First-principles data

Task: estimate the DFT-r2SCAN result for Si on Ga's site with added H near the interface of Si3N4 on the polar faces of GaN (d = 5.9 Å into GaN, interface 1: Ga-polar GaN(0001)/Si₃N₄) (remark: one site in one model; shallow levels aren't counted; the passivant doesn't stay bonded at the defect).
Answer: q(E_F = E_VBM), GaN 2 e and lowest-energy charge state with the Fermi level at the GaN CBM 0.00 e

Q: What does DFT-HSE06 give for a Ga vacancy near the interface between Al₂SiO₅ and GaN(0001) (3.5 Å into the GaN from interface 1 (Ga-face (0001) GaN against Al₂SiO₅), site bonded to 4 N) (remark: one site in one model; shallow levels aren't counted; the defect moves or rebonds away from this site; includes a wider rearrangement of the stack)?
A: The q(E_F = E_VBM), GaN is 4 e and the lowest-energy charge state with the Fermi level at the GaN CBM is -3 e.

Q: What does DFT-HSE06 give for near-interface N vacancy in SiO₂/GaN(11̄00) (interface 1, 3.3 Å into GaN, 4×Ga coordination) (remark: one site in one model; shallow levels aren't counted)?
A: The q(E_F = E_VBM), GaN is 3 e and the lowest-energy charge state with the Fermi level at the GaN CBM is -1 e.

Q: What does DFT-r2SCAN give for near-interface N vacancy in HfO₂/GaN(0001) (3.5 Å into the GaN from interface 2 (N-face (0001̄) GaN against HfO₂), site bonded to 4 Ga) (remark: one site in one model; shallow levels aren't counted)?
A: The q(E_F = E_VBM), GaN is 3 e and the lowest-energy charge state with the Fermi level at the GaN CBM is 1 e.